{"formula": "Ca₄Pt₃Ag", "sg": "R3̄m", "xc": "r2SCAN", "interband contribution to ε2 at 0.5 eV": 24, "interband contribution to ε2 at 0.75 eV": 25, "interband contribution to ε2 at 1 eV": 35, "interband contribution to ε2 at 1.25 eV": 34, "interband contribution to ε2 at 1.5 eV": 26, "interband contribution to ε2 at 2 eV": 16}
{"formula": "LaPt2In", "sg": "P63/mmc", "xc": "r2SCAN", "interband contribution to ε2 at 0.5 eV": 91, "interband contribution to ε2 at 0.75 eV": 47, "interband contribution to ε2 at 1 eV": 26, "interband contribution to ε2 at 1.25 eV": 23, "interband contribution to ε2 at 1.5 eV": 16, "interband contribution to ε2 at 2 eV": 10}
{"formula": "Ni₂AuIn", "sg": "Fm3̄m", "xc": "r2SCAN", "interband contribution to ε2 at 3 eV": 14, "interband contribution to ε2 at 5 eV": 8.2}
{"formula": "Zr₆RhZn₅", "sg": "Immm", "xc": "r2SCAN", "interband contribution to ε2 at 3 eV": 13, "interband contribution to ε2 at 5 eV": 8.4}
{"formula": "RbPtSi", "sg": "Cmce", "xc": "r2SCAN", "interband contribution to ε2 at 3 eV": 4.0, "interband contribution to ε2 at 5 eV": 2.4}
{"formula": "Ca2Cu3AgGa4", "sg": "P-4m2", "xc": "r2SCAN", "interband contribution to ε2 at 0.5 eV": 61, "interband contribution to ε2 at 0.75 eV": 40, "interband contribution to ε2 at 1 eV": 26, "interband contribution to ε2 at 1.25 eV": 19, "interband contribution to ε2 at 1.5 eV": 19, "interband contribution to ε2 at 2 eV": 12}
{"formula": "TiCrRhAl", "sg": "F-43m", "xc": "r2SCAN", "interband contribution to ε2 at 3 eV": 19, "interband contribution to ε2 at 5 eV": 9.0}
{"formula": "AgAl", "sg": "P4/nmm", "xc": "r2SCAN", "interband contribution to ε2 at 0.5 eV": 37, "interband contribution to ε2 at 0.75 eV": 40, "interband contribution to ε2 at 1 eV": 46, "interband contribution to ε2 at 1.25 eV": 49, "interband contribution to ε2 at 1.5 eV": 30, "interband contribution to ε2 at 2 eV": 19}
{"formula": "Fe4Ni3", "sg": "P6/mmm", "xc": "r2SCAN", "interband contribution to ε2 at 3 eV": 14, "interband contribution to ε2 at 5 eV": 5.1}
{"formula": "Hf₄AlAs", "sg": "I422", "xc": "r2SCAN", "interband contribution to ε2 at 3 eV": 15, "interband contribution to ε2 at 5 eV": 8.9}
{"formula": "La2PtGe2", "sg": "C2/m", "xc": "r2SCAN", "interband contribution to ε2 at 3 eV": 12, "interband contribution to ε2 at 5 eV": 9.4}
{"formula": "Ca₂YS₃", "sg": "Immm", "xc": "r2SCAN", "interband contribution to ε2 at 3 eV": 0.31, "interband contribution to ε2 at 5 eV": 4.2}
{"formula": "CaLaPt", "sg": "P4/mmm", "xc": "r2SCAN", "interband contribution to ε2 at 0.5 eV": 14, "interband contribution to ε2 at 0.75 eV": 24, "interband contribution to ε2 at 1 eV": 26, "interband contribution to ε2 at 1.25 eV": 28, "interband contribution to ε2 at 1.5 eV": 27, "interband contribution to ε2 at 2 eV": 13}
{"formula": "Ca₃Mg₇Pd₄", "sg": "C2/m", "xc": "r2SCAN", "interband contribution to ε2 at 3 eV": 4.5, "interband contribution to ε2 at 5 eV": 2.9}
{"formula": "ScNiGaN", "sg": "P4/nmm", "xc": "r2SCAN", "interband contribution to ε2 at 0.5 eV": 22, "interband contribution to ε2 at 0.75 eV": 14, "interband contribution to ε2 at 1 eV": 10, "interband contribution to ε2 at 1.25 eV": 11, "interband contribution to ε2 at 1.5 eV": 9.9, "interband contribution to ε2 at 2 eV": 16}
{"formula": "Sc₂MgZr₂", "sg": "P3̄m1", "xc": "r2SCAN", "interband contribution to ε2 at 0.5 eV": 88, "interband contribution to ε2 at 0.75 eV": 53, "interband contribution to ε2 at 1 eV": 46, "interband contribution to ε2 at 1.25 eV": 36, "interband contribution to ε2 at 1.5 eV": 25, "interband contribution to ε2 at 2 eV": 20}